Simulation summary

When Ba₂CuNiGe₆ [Amm2, no. 38] is calculated with AM05, the density of states within about 0.2 eV of the Fermi energy is 0.330 states/eV per atom.
We ran rVV10 on Ti₂SSeTe₂ [P3m1, no. 156] and found that its bulk modulus B is 34 GPa.
When TaWGe₂ [Pm, no. 6] is calculated with DFT (PBEsol), the calculated density is 12.99 g/cc, the mean nearest-neighbor separation is 2.569 Å, the lattice parameter along the a axis is 2.804 Å, the lattice constant b is 4.766 Å, the c is 5.072 Å and the angle β between the conventional lattice vectors a and c is 105.9 degrees.
When CoPdAgIn [Pmmm, no. 47] is calculated with DFT (PBEsol) (remark: doubtful: it relaxed to a cell whose proportions differ from the given one's by over 8%), the density of states within about 0.2 eV of the Fermi energy is 0.942 states/eV per atom, the mean Fermi speed is 1.976 10⁵ m/s, the spin polarisation in the vicinity of the Fermi level is -74.47 % and the maximum spin magnetic moment on a single atom is 1.207 μB.
We ran DFT-LDA on AgIn [C2/m] and found that its calculated Eg is 0.00 eV.
When Ga₂NSb [Pmc2₁, no. 26] (uniaxial strain ε = -2.4% along [100]) is calculated with optPBE-vdW, the density of states within about 0.2 eV of the Fermi energy is 0.263 states/eV per atom, the energy difference ΔE with respect to the unstrained lattice is 2.755 meV per atom and the σ (uniaxial, tension positive) is -1.852 GPa.
We ran PET-OMat-S (machine-learned potential) on MgCd₃STe₃ [R3m, no. 160] and found that its elastic stiffness coefficient c44 is 11.52 GPa, its νH is 0.338, its longitudinal sound speed in the polycrystalline material is 3.372 km s⁻¹, its polycrystalline shear wave velocity is 1.667 km s⁻¹ and its θD from elastic constants is 173.3 K.
When SrCr2C2 [I4/mmm] is calculated with r2SCAN meta-GGA, the lattice parameter along the a axis is 3.676 Å, the c is 10.77 Å, the calculated density is 4.921 g/cc, the mean nearest-neighbor separation is 2.244 Å, the shortest Sr–neighbor distance in the first coordination shell is 3.223 Å and the maximum first-shell bond length around strontium is 3.676 Å.
We ran r2SCAN meta-GGA on Hf₂ZnIn [P4/mmm, no. 123] and found that its cell volume per atom is 19.5 Å³/atom.
We ran r2SCAN+SOC on SrYCuSe₃ [Cmcm, no. 63] (remark: doubtful: it includes the strain energy of another functional's geometry) and found that its formation energy from the elements is -1.81 eV/atom.
We ran rVV10 on GeScSbSe [P3m1] and found that its elastic stiffness coefficient c33 is 29.93 GPa, its elastic stiffness coefficient c44 is 1.19 GPa and its νH is 0.395.
When BiSbTe3 [P2/m] is calculated with rVV10, the lowest zone-centre optic mode frequency (negative when imaginary) is 33.85 cm-1.
We ran BEEF-vdW on HSbS₂ [C2/m, no. 12] (+1.6% biaxial strain parallel to (010)) and found that its energy difference ΔE with respect to the unstrained lattice is 0.672 meV per atom and its mean in-plane stress (negative in compression) is 0.352 GPa.
We ran PET-OMAD-S (machine-learned potential) on Sr2AlGeP [P21/m] and found that its cell volume per atom is 26.1 Å³/atom.
We ran HSEsol+SOC on WNi [Pmma] and found that its calculated Eg is 0.00 eV.
When SrMg₅ [F4̄3m, no. 216] is calculated with PET-OMAD-S (machine-learned potential), the longitudinal sound speed in the polycrystalline material is 4.652 km s⁻¹, the polycrystalline shear wave velocity is 2.516 km s⁻¹ and the θD from elastic constants is 280.0 K.